1. HfMo2O8 [P-3m1, No. 164]: r2SCAN+D4 magnetic moment per atom 0.0 Bohr magnetons per atom
2. Li2AuCl3 [R-3m, No. 166]: r2SCAN+rVV10 magnetic moment per atom 0.0 Bohr magnetons per atom
3. Cs2CoFeSe4 [C2, No. 5]: r2SCAN+rVV10 magnetic moment per atom 0.0 Bohr magnetons per atom
4. RbScSiO4 [P31c, No. 159]: r2SCAN magnetic moment per atom 0.0 Bohr magnetons per atom
5. LuAgCu4S4 [Pc, No. 7]: HSE06 magnetic moment per atom 0.0 Bohr magnetons per atom
6. Mg6O5(OH)2 [R-3m]: r2SCAN+rVV10 magnetic moment per atom 0.0 Bohr magnetons per atom
7. Mo2ZnN [P63/mmc, No. 194]: PBE magnetic moment per atom 0.0 Bohr magnetons per atom
8. Ag3Co2F10 [P-1, No. 2]: r2SCAN (remark: the magnetic order is undecided) magnetic moment per atom 0.0 Bohr magnetons per atom